Calculations on the etch step CH3F(g) → CH3 (on 1 O) + F (on 1 Al), with the surface's O-Al and O-Al formed, and O-Al parted (CH3F breaking its C-F bond) on bare amorphous Al2O3 (1.11 nm² cell) with r2SCAN+rVV10 (remark: one patch of a glass that a learned potential made) yield a fluorine–carbon separation in the transition state for the bond that breaks of 2.04 Å and a lower-bound value of the transition structure's imaginary frequency of 338 cm^-1.

With LAK on r2SCAN geometries, we obtain for an O atom (bonded to 3 Zn; to 1 Ga and 3 Zn without the defect; 2.12 Å from the defect) at interstitial H (charge -1; as a hydroxyl; nearest metals Ga at 2.4 Å, Zn at 2.4 Å, Zn at 2.8 Å, Zn at 3.0 Å and Zn at 3.1 Å) in amorphous Ga-Zn oxide (Ga:Zn = 1:5) (remark: such values missed their lab check; a learned potential made the glass; metals trap two of the electrons, and in HSE06 such forms are almost never as stable as charge +1; includes a lasting rearrangement of the glass; the sign means little, as η is near 1) a ¹⁷O QCC (C_Q) of -1.93 MHz.

With r2SCAN molecular dynamics, we obtain for one impact of a neutral 25 eV Xe atom on amorphous SiO₂ with fluorine, reconstructed (normal incidence, impact line 0.56 Å from a F atom 1.4 Å below the top and 0.92 Å from a Si atom 2.3 Å below the top, slab at 0 K, at peak force on the projectile) (remark: the slab is thin for this impact; one trajectory, not a mean; a learned potential made the glass) a projectile depth d below the host's uppermost atom (d < 0 above it) of -0.25 Å.

With DD-PBE0 on HSE06 geometries, we obtain for Bi on a lattice site paired with Se on a lattice site in diamond cubic Si (spin-1/2 defect with charge 0 in a roughly C_3v configuration) (remark: probably depends on the cell's size) a net unpaired spin on all bismuth atoms combined of 0.01 electrons, a net unpaired spin on all selenium atoms combined of 0.03 electrons and a net unpaired spin on all silicon atoms combined of 0.96 electrons.

Calculations on a Cl atom (bonded to Ti; one of 4 alike) of intact adsorbed TiCl4 on AlN(10-10) surface with every topmost Al capped by one NH₂ and every topmost N by one H (adsorbed at an areal density of 1.08/nm²) with r2SCAN+rVV10 yield a Cl–Ti bond length of 2.24 Å and a z coordinate relative to the highest non-hydrogen atom of the slab without adsorbate of 3.1 Å.

Calculations on HfHCp(NH)Cl adsorbed on Hf/N-terminated HfN(100) with optB88-vdW//rev-vdW-DF2 (remark: the same calculation in rev-vdW-DF2 missed its lab check) yield a ΔE_form, energy zero set by solid Hf and CH₄, HCl, NH₃ and H₂ gases of -1.03 eV.

With RPBE ΔSCF on r2SCAN+rVV10 geometries, we obtain for a C atom (in a molecule with no bond to the surface; bonded to 3 C and Ru; one of 2 alike) of intact adsorbed Ru(EtCp)2 on Ru(0001), with a full layer of H in fcc hollows (coverage 0.99 per nm²) (remark: its lab check passed, but had no case like this; the hole is probably overscreened in this small cell) a binding energy of the C 1s photoemission line (zero at the Fermi level, calibrated using one measured line) of 284.31 eV.

Calculations on a V atom (in C6H14O3V; bonded to 3 O, and to 2 O of the surface) of the adsorbed product of the step O-H* + VO(OiPr)3 → O-VO(OiPr)2* + iPrOH on hydroxylated m-HfO₂(-111) with terminal and bridging OH coverages of 2.3 and 2.3 nm⁻² (adsorbed at an areal density of 0.76/nm²) with PBEsol ΔSCF on r2SCAN+rVV10 geometries (remark: not checked against measurements; the product may have lower forms; less sure, as electrons probably drifted into a level that the hole pulls down; less sure for a transition metal in a compound) yield a core-level V 2p3/2 binding-energy shift (relative to V bonded to 4 O in gaseous VO(OiPr)3) of -0.38 eV.

Calculations on a surface Si atom (bonded to 3 Co and 2 Si, and to N of the adsorbate; 0.1 Å above the adsorbate-free surface's top heavy atom; one of 3 alike) beside intact adsorbed ZrCp(NMe2)3 on CoSi₂(111) (bare, Si-Co-Si termination) (adsorbed at an areal density of 0.91/nm²) with RPBE ΔSCF on r2SCAN+rVV10 geometries (remark: its lab check passed, but had no case like this; partly dissociated, with a bond stretched by over 18%) yield a binding energy of the Si 2p3/2 photoemission line (zero at the Fermi level, calibrated using one measured line) of 99.48 eV and a ΔBE(Si 2p3/2) vs. the substrate peak of -0.02 eV.

With HSE06 on r2SCAN geometries, we obtain for an In atom (bonded to 5 O at 2.04 to 2.21 Å) in amorphous indium-gallium oxide (2:1 In:Ga) (pristine, quenched model 6) (remark: such values missed their lab check, which had only other elements; a learned potential made the glass) a C_Q (e²qQ/h) of ¹¹⁵In of 246 MHz.

With r2SCAN+rVV10, we obtain for a ferroelectric Pca2_1 HfO₂(111) film sandwiched between Ru(0001) electrodes under short-circuit conditions (6 cation planes thick, hcp Ru strained to fit the film, abrupt single-domain model, polarization counted from cubic fluorite, polarized from bottom to top, with one O vacancy just under cation plane 2 from the bottom (by its place in the cubic fluorite), on a site that is threefold in the bulk, one per 45 Å², neutral cell) (remark: not checked against measurements; the defect may be spread over several sites) a ΔNe (Bader, defect to bottom electrode's own atoms) of 0.86 and a Bader electron transfer ΔN (defect → top-electrode atoms) of 0.02.

With DFT-PBEsol, we obtain for vanadium at an interstitial site in beta-SiC (at the global minimum of its migration energy profile) (remark: a rival form or path lies close; not checked against measurements) a relaxation volume (charge state +2, electron reservoir at the VBM) of 13.4 Å3 and a V_rel (q = +2, EF = CBM) of 12.2 Å3.